crystal & symmetry & case & method & surface energy [J/m2] \\
\hline
cubic Ag$_3$Hg & No. 221 & (111) facet, slab thickness = 4.7 Å & SevenNet-0 (machine-learned potential) & 0.5 \\